Computed values

We ran DFT-PBEsol on Eu$_{2}$STe (P4/mmm, #123) (remark: doubtful: the average over energy may be far from the value at the Fermi level itself, and can even change the other way) and found that its DOS within ~0.2 eV of E$_{F}$ is 2.107 states/eV per atom. When Au$_{2}$AlGaO$_{4}$ (R$\bar{3}$m, #166) is calculated with N12, the average volume per atom is 11.4 A^3/atom. We ran r2SCAN+D3(BJ) on scandium oxide bromide (C2/m, #12) and found that its effective mass of electrons is 2.62 m_0. When silver(I) dicyanamide (Pnma, #62) (+2.4% equibiaxial strain in (100)) is calculated with DFT-PBEsol (remark: doubtful), the direction-averaged hole mass m$_{h}$ (harmonic mean) is 1.255 m_0. We ran AM05 on TiNiCo2 (P4/mmm) (at 2.5 GPa) and found that its net spin moment is 0.40 Bohr magnetons per atom. When Y$_{2}$PdCu$_{3}$Ga$_{4}$ (P$\bar{4}$m2, #115) is calculated with DFT-PBEsol, the bulk modulus B is 108 GPa. When HgCl2 (Pnma) is calculated with GW (G0W0 from PBE), the calculated electronic band gap is 5.11 eV. Measurements on HgCl2 (Pnma) find a band gap of 4.4 eV. When CuMoO4 (Cmcm) (+1.6% uniaxial strain along [100]) is calculated with DFT-HSE06, the net spin moment is 0.17 Bohr magnetons per atom.